First-principles data

DFT-LDA run on monoclinic ordered TiTe2.5Se0.5 (Pm, no. 6) finished: density of states N(E) averaged over approximately EF ± 0.4 eV = 0.363 states/eV per atom
r2SCAN meta-GGA run on tetragonal ScFe4Si2 (P42/mnm, no. 136) finished: magnetic moment per atom = 1.0 μ_B/atom
DFT (PBEsol) run on rhombohedral BaMoF6 (R-3, no. 148), vanadium atom occupying a Mo lattice site, on 1 of 4 sublattice sites finished: density of states N(E) averaged over approximately EF ± 0.4 eV = 0.519 states/eV per atom, spin polarisation of the electronic states near the Fermi level = 99.99 %, total spin moment ms of the cell = 7 μ_B, maximum atom-resolved spin moment = 1.200 μ_B
r2SCAN+rVV10 run on orthorhombic CsHO (Pnma, no. 62), (110) facet, film thickness 9.2 Å finished: conduction band minimum below the vacuum level = 0.5 eV
r2SCAN meta-GGA run on cubic Sr4BiTe3 (Pm-3m, no. 221), S atom occupying a Te lattice site, on 1 of 12 sublattice sites finished: lattice parameter along the a axis = 6.700 angstrom, average distance from the impurity site to the 6 nearest atoms = 3.178 angstrom, relative change in volume per atom = -1.590 %
AM05 run on Pt2Al3 (P-3m1), Zr substituting for Pt, 1 in 18 finished: density of states N(E) averaged over approximately EF ± 0.4 eV = 0.266 states/eV per atom
HSE06 hybrid DFT run on HfSSe, neutral Hf vacancy defect (next to 2 S and 4 Se) in a sheet, 36-atom simulation cell finished: ionisation energy = 6.6 eV
r2SCAN meta-GGA run on NbRh (P2/m) finished: formation energy per atom = -0.4 eV atom⁻¹
WC run on tetragonal Ag5ZnIn (P4/mmm, no. 123), Si atom occupying an In lattice site, on 1 of 4 sublattice sites finished: density of states N(E) averaged over approximately EF ± 0.4 eV = 0.330 states/eV per atom
OFR2 run on monoclinic Pd8Cu3 (C2/m, no. 12) finished: density of states N(E) averaged over approximately EF ± 0.4 eV = 1.256 states/eV per atom
DFT (PBEsol) run on Cu3Au2Sn (C2) (remark: doubtful: two programs disagree under PBEsol) finished: extinction coefficient κ (λ = 589 nm) = 3.854, optical constant n at 193 nm = 1.408
DD-RSH-CAM run on hexagonal ordered W0.25Mo0.75SSe (P-6m2, no. 187), neutral Se antisite on the S site (site 2 of 2), 36-atom simulation cell finished: computed maximum bandgap in the neighbourhood of the Fermi energy = 1.409 eV, computed gap between the highest occupied and lowest unoccupied levels = 1.409 eV
r2SCAN+SOC run on monoclinic Ge6Si5C3 (Cm, no. 8) finished: density of states N(E) averaged over approximately EF ± 0.4 eV = 0.053 states/eV per atom
DFT (PBEsol) run on D024 TiPd3 (P63/mmc, no. 194), Bi atom occupying a Ti lattice site (site 2 of 2), on 1 of 12 sublattice sites (remark: doubtful: the average over energy may be far from the value at the Fermi level itself, and can even change the other way) finished: density of states N(E) averaged over approximately EF ± 0.4 eV = 0.442 states/eV per atom
HSEsol run on TiRh3 (Pm-3m) finished: density of states N(E) averaged over approximately EF ± 0.4 eV = 0.569 states/eV per atom
MGGAC run on orthorhombic YZn4Ga2 (Cmmm, no. 65), (110) facet, film thickness 7.7 Å finished: density of states N(E) averaged over approximately EF ± 0.2 eV = 0.331 states/eV per atom
HSE06 hybrid DFT run on BiAlO3, (001)-oriented film, film thickness ~10 Å, plane indexed on the ordered lattice, Y replacing the outermost Bi atoms finished: conduction band minimum below the vacuum level = 2.3 eV
PET-OMAD-S (machine-learned potential) run on L10 AuCu, Ag atom occupying an Au lattice site, on 1 of 16 sublattice sites finished: energy of substitution = 0.2 eV
DFT (PBEsol) run on tetragonal La4Rh (I41/amd, no. 141), Ca atom occupying a La lattice site, on 1 of 24 sublattice sites finished: energy of substitution = 0.2 eV
HSEsol run on orthorhombic GeO (Pca21, no. 29), two-dimensional structure, 1-layer slab finished: conduction band minimum below the vacuum level = 2.3 eV
r2SCAN meta-GGA run on tetragonal Ti2CrCN2 (I4mm, no. 107), neutral Cr vacancy defect, 30-atom simulation cell (remark: not the ground state) finished: density of states N(E) averaged over approximately EF ± 0.4 eV = 0.174 states/eV per atom, spin polarisation of the electronic states near the Fermi level = -6.69 %, total spin moment ms of the cell = 10.97 μ_B, maximum atom-resolved spin moment = 2.353 μ_B
DFT (PBEsol) run on tetragonal MnFePt2Ni12 (P4/mmm, no. 123), neutral interstitial H, 32-atom simulation cell finished: maximum host-atom displacement = 0.079 angstrom
r2SCAN meta-GGA run on CsRbHCl (R3m), (11-20) surface, 9.1 Å film finished: conduction band minimum below the vacuum level = 0.5 eV
r2SCAN meta-GGA run on orthorhombic IrWO5 (Amm2, no. 38) finished: density of states N(E) averaged over approximately EF ± 0.4 eV = 0.252 states/eV per atom
PET-OMat-S (machine-learned potential) run on orthorhombic ordered Hf2In0.75Ga0.25C (Imm2, no. 44) finished: average volume per atom = 17 Å3/atom
mBEEF run on hexagonal YPdSn (P-62m, no. 189), Zr atom occupying an Y lattice site, 16.7% Zr doping finished: density of states N(E) averaged over approximately EF ± 0.4 eV = 0.359 states/eV per atom
BEEF-vdW run on monoclinic CoFePdNi (P2/m, no. 10) finished: density of states N(E) averaged over approximately EF ± 0.4 eV = 0.897 states/eV per atom, spin polarisation of the electronic states near the Fermi level = -66.89 %, maximum atom-resolved spin moment = 2.815 μ_B
r2SCAN meta-GGA run on hexagonal CaPd2Sn (P63/mmc, no. 194), (10-10) facet, film thickness 3.9 Å finished: average distance from each atom to its closest neighbor = 2.697 angstrom, vertical distance between the film's topmost and bottommost nuclei = 2.634 angstrom, shortest interatomic distance = 2.679 angstrom
r2SCAN meta-GGA run on orthorhombic Cu2SiS3 (Cmc21, no. 36), Co atom occupying a Si lattice site, 16.7% Co doping finished: lattice parameter along the a axis = 10.89 angstrom, b = 6.347 angstrom, c-axis length = 6.065 angstrom, average distance from the impurity site to the 4 nearest atoms = 2.219 angstrom, relative change in volume per atom = 0.136 %
r2SCAN meta-GGA run on NaLaTi2O6 (R3), neutral Ti-on-La antisite, 40-atom cell, from the pure elements finished: defect formation energy = 3.3 eV
r2SCAN+SOC run on tetragonal ScTiNi4Al2 (P4/mmm, no. 123), Ta atom occupying a Ti lattice site, on 1 of 4 sublattice sites finished: energy of substitution = 0.5 eV
r2SCAN meta-GGA run on monoclinic Mg2CdSe3 (Cc, no. 9), (010) facet, film thickness 19.0 Å finished: conduction band minimum below the vacuum level = 3.8 eV